Calculated properties

crystal & symmetry & case & method & result \\
\hline
tetragonal Ca2BiH & P4/nmm & - & HSE & ΔHf -0.88 eV/atom \\
TiV2C2 & Immm & (011) surface & r²SCAN & surface formation energy 2.75 J m-2 \\